Formula & Theory & Remark & Result \\
\hline
cubic ErSb(100) covered by C15 ZrW2(100) & r²SCAN+rVV10 & - & work of interfacial separation 2.36 J/m²; closest atomic contact across the interface 2.68 angstrom; V_CPD 0.0302 eV \\
P3121 GeO2(10-10) on P-3m1 BaMg2Sb2(0001) & r²SCAN+rVV10 & - & work of interfacial separation 2.50 J/m²; closest atomic contact across the interface 1.85 angstrom; interface dipole 3.38 eV \\
Zn(0001) on CaF2(111) (fluorite structure) & r²SCAN+rVV10 & this method failed a lab check: a work of adhesion's change between two substrates & work of separation (WoS) 0.360 J/m²; work of adhesion (capped at twice the metal surface energy) 0.357 J/m²; wetting angle 112 deg \\
cubic GaSb(110) covered by monoclinic HfS3(001) & r²SCAN+rVV10 & - & work of interfacial separation 0.244 J/m²; closest atomic contact across the interface 3.63 angstrom; interface dipole 0.154 eV \\
cubic TiN(100) covered by bcc W(100) & r²SCAN+rVV10 & - & work of interfacial separation 2.87 J/m²; closest atomic contact across the interface 2.19 angstrom; V_CPD 1.66 eV \\
Fm-3m LiI(111) on R-3m YOF(0001) & r²SCAN+rVV10 & - & work of interfacial separation 0.362 J/m²; closest atomic contact across the interface 1.86 angstrom; interface dipole 0.677 eV \\
monoclinic CuNbO3(021) covered by hexagonal Mg(0001) & r²SCAN+rVV10 & this method failed a lab check: work of separation & work of interfacial separation 1.72 J/m² \\
Fm-3m GeTe(100) on F-43m BP(110) & r²SCAN+rVV10 & - & work of interfacial separation 1.11 J/m²; closest atomic contact across the interface 2.06 angstrom; interface dipole -0.996 eV \\
I41/a ZrGeO4(112) on P63/mmc InSe(0001), fit 2 & r²SCAN+rVV10 & - & work of interfacial separation 0.293 J/m²; closest atomic contact across the interface 3.07 angstrom; interface dipole 0.149 eV \\
hexagonal AlN(11-20) covered by orthorhombic NiGe(001) & r²SCAN+rVV10 & this method failed a lab check: work of separation & work of interfacial separation 1.96 J/m² \\
trigonal Si3N4(10-10) covered by fcc Pt(110) & r²SCAN+rVV10 & this method failed a lab check: work of separation & work of interfacial separation 2.84 J/m² \\
P4mm BaTiO3(110) on Pna21 CdP2(100) & r²SCAN+rVV10 & - & work of interfacial separation 0.884 J/m²; closest atomic contact across the interface 2.21 angstrom; interface dipole -0.466 eV \\